Simulation summary

film of Au (111) on baddeleyite-type ZrO$_{2}$ (111) by r²SCAN+rVV10 → interface distance d$_{int}$ 2.18 angstrom